Simulation summary

At the HSE level, F on O's site next to Si on La's site in hexagonal La2O3 (P-3m1) (charge +1, spin 1/2, on the O site with 6 La at a mean 2.73 Å, about C1 symmetry, nucleus: La with 7 O at 2.34 to 2.79 Å, 3.85 Å from the atom with the most spin) (remark: hardly checked against measurements for such a metal; this charge is never the stable one; the cell is far too small for this state; the orbital term is left out, and may be large; the isotropic part lacks core polarization) shows an isotropic HFCC for lanthanum-139 of 24.0 MHz and an anisotropic HF constant b of ¹³⁹La (defined by A∥ = a + 2b) of -0.38 MHz.